DFT results

formula	symmetry	method	states at the Fermi level [per eV per atom]
wurtzite HgS	-	r2SCAN+rVV10	0.003
Pt₃RhSi₄	Pm, no. 6	r²SCAN	0.22
UScPo3	Cmcm	r2SCAN+rVV10	0.098
AuCuTi₄N₂	P6̄m2, no. 187	r²SCAN	0.35
Ba6MgAu2	Immm	r²SCAN	0.72
La3In3Ga	C2/m	r²SCAN	0.69
CaLa2Ni9	R3m	r²SCAN	0.64
Ba₃Si₂N₄	Imma, no. 74	r²SCAN	0.25
RhFe₄V	Cmmm, no. 65	r²SCAN	0.62
Sr2Pt3Ge	R-3m	r²SCAN	0.50
Rh₂CoHf	P4/mmm, no. 123	r²SCAN	0.49
AuAgLa₂Ge₂	P3m1, no. 156	r²SCAN	0.12